We ran vdW-DF3-opt1 on Cu4Zn2Si2S6TeSe in Pm and found that its calculated electronic band gap is 0.46 eV.

We ran rev-vdW-DF2 on the (110) surface of MgPt8 in I4/mmm (17.6 Å film) and found that its work function Φ is 5.76 eV.

We ran r2SCAN on Nb5Ir4Rh in P4/mmm, #123 and found that its lattice parameter a is 2.861 Å, its c lattice constant is 19.30 Å, its calculated density is 14.05 g cm⁻³, its average nearest-neighbor distance ⟨d_NN⟩ is 2.793 Å and its minimum distance between any two atoms is 2.787 Å.

We ran r2SCAN on a neutral Zr vacancy (next to 1 Bi and 11 Zr) in Zr8Bi in I4/mmm (27-atom cell) and found that its average outward displacement of the defect's nearest neighbors is -0.009 Å and its largest atomic shift in the host crystal is 0.139 Å.

We ran mBEEF on a neutral H interstitial in Ba2ScSnO6 in Fm-3m, #225 (calculated in a cell of 30 atoms) and found that its average DOS within approximately ±0.4 eV of the Fermi level is 0.604 states/eV per atom.

We ran r2SCAN on the (010) surface of Ag2AsS3 in Imm2 (22.8 Å film) and found that its average DOS within approximately ±0.2 eV of the Fermi level is 0.362 states/eV per atom.

We ran LDA on SrMgRh4 in F-43m, #216 and found that its average DOS within approximately ±0.4 eV of the Fermi level is 1.189 states/eV per atom.

We ran HSE06 on a (001) slab of BaMgS2 in Pmmn, #59 (thickness t = 9.4 Å) and found that its VBM depth below vacuum is 4.99 eV.